DFT results

Task: estimate the r2SCAN meta-GGA result for the Ag–Li complex (Ag_Zn–Liᵢ) in wurtzite zinc oxide (charge state +1, Cs symmetry).
Answer: interatomic distance d_Li–O from the defect Li, averaged over 2 adjacent O atoms 1.838 Å and total spin magnetic moment 1 Bohr magnetons

Q: What does PBEsol at r2SCAN's lattice give for a Li-for-Zr substitution (Li_Zr) in monoclinic zirconia (q = -1, point group C1)?
A: The interatomic distance d_Li–O from the defect Li, averaged over 2 adjacent O atoms is 1.998 Å and the length of the defect's O-O bond is 1.467 Å.